Simulation summary

KSr(BH<sub>4</sub>)<sub>3</sub> (#33)
functional: r2SCAN meta-GGA
shear modulus: 8.0 GPa
E: 20.3 GPa
Poisson's ratio σ: 0.26
theoretical density: 1.54 g/cm^3
bulk modulus B: 14.3 GPa
A^U: 0.20

Sr<sub>2</sub>LaSi<sub>4</sub> (#71)
functional: r2SCAN meta-GGA
R at λ = 450 nm: 40 %
R at λ = 550 nm: 31 %
R at λ = 633 nm: 34 %
R at λ = 650 nm: 36 %

V6Zn7 (R-3m)
functional: r2SCAN meta-GGA
average Bader volume of V: 13.1 Å3
average Bader volume of Zn: 14.3 Å3

Rb<sub>3</sub>Be<sub>2</sub>F<sub>8</sub> (#166)
functional: r2SCAN meta-GGA
average Bader volume of Rb: 24.3 Å3
average Bader volume of Be: 1.3 Å3
average Bader volume of F: 16.1 Å3

Ba<sub>3</sub>Te<sub>2</sub> (#166)
functional: r2SCAN+rVV10
Im ε<sub>inter</sub> at ħω = 0.5 eV: 11
Im ε<sub>inter</sub> at ħω = 0.75 eV: 4.2
Im ε<sub>inter</sub> at ħω = 1 eV: 3.6
Im ε<sub>inter</sub> at ħω = 1.25 eV: 2.5
Im ε<sub>inter</sub> at ħω = 1.5 eV: 2.7
Im ε<sub>inter</sub> at ħω = 2 eV: 1.1

C<sub>26</sub>H<sub>20</sub>Eu<sub>2</sub>N<sub>4</sub>O<sub>18</sub> (#2)
functional: r2SCAN+rVV10
DOS effective mass m<sub>d</sub>* of the conduction band: 12 m0
electron effective density of states (Nc) at 300 K: 1e+21 per cm³
energy separation to the next conduction band of the same spin: 0.03 eV
energy offset to the CBM of the other spin channel: 2.67 eV
hole effective mass: 34 m0
density of states effective mass of holes: 12 m0

C<sub>12</sub>H<sub>20</sub>N<sub>2</sub>O<sub>2</sub> (#2)
functional: r2SCAN+rVV10
E<sub>form</sub>: -0.24 eV per atom

V12IrGa3 (Pmmm)
functional: r2SCAN meta-GGA
per-atom electron population of the occupied V(3d) states: 4.0
occupied V 3d band center relative to the Fermi level: -1.57 eV
per-atom electron population of the occupied Ir(5d) states: 7.8
occupied Ir 5d band center relative to the Fermi level: -4.07 eV
per-atom electron population of the occupied Ga(4s) states: 1.2
occupied Ga 4s band center relative to the Fermi level: -7.32 eV

Na<sub>3</sub>Ag<sub>3</sub>HgCl<sub>8</sub> (#166)
functional: r2SCAN meta-GGA
mean Bader charge on sodium atoms: 0.88 e
mean Bader charge on silver atoms: 0.63 e
mean Bader charge on mercury atoms: 0.93 e
mean Bader charge on chlorine atoms: -0.68 e

Sc<sub>8</sub>Ga<sub>2</sub>Bi (#12)
functional: r2SCAN meta-GGA
per-atom electron population of the occupied Bi(6s) states: 1.7
occupied Bi 6s band center relative to the Fermi level: -11.61 eV
per-atom electron population of the occupied Bi(6p) states: 3.9
occupied Bi 6p band center relative to the Fermi level: -3.36 eV

Ba4Nb3O12 (P63mc)
functional: r2SCAN meta-GGA
log-log slope of magnetic moment versus volume: 0.18
bulk modulus B: 97.7 GPa

Ti<sub>4</sub>Al<sub>2</sub>ON (#164)
functional: r2SCAN meta-GGA
R at λ = 450 nm: 50 %
R at λ = 550 nm: 52 %
R at λ = 633 nm: 53 %
R at λ = 650 nm: 54 %